Calculated properties

[PBEsol] cubic WO3, ε = +2% along [001], all other strain components zero (remark: without LO-TO splitting): highest Γ-point phonon frequency = 573 cm-1
[PBEsol] NaFeO2 in R-3m, uniaxially strained by +1.6% along [0001]: calculated bandgap = 0.0 eV
[PBE+D4] cubic perovskite LaAlO3, ε = +3% along [110], all other strain components zero: hole effective mass (harmonic mean over directions) = 0.934 m_0, E(ε) − E(0) = 10.79 meV per atom, tension-positive uniaxial stress = 10.74 GPa
[WC] ordered ZnS0.5Se0.5 in P3m1, 1 GPa: calculated bandgap = 1.5 eV
[RPBE] SnMoSe4 in P-6m2: calculated bandgap = 0.0 eV
[PBEsol] CsRbIn2BrCl5 in Imm2: formation energy = -1.4 eV atom⁻¹
[PBE] V4CoB2Ge in I4/mcm: formation energy = -0.5 eV atom⁻¹
[PET-OMAD-S (machine-learned potential)] ordered Ta1.5Nb0.5O5 in Pm, +1.5% equibiaxial strain in (100): E(ε) − E(0) = 8.266 meV per atom, mean in-plane stress σ∥ (positive = tensile) = 6.444 GPa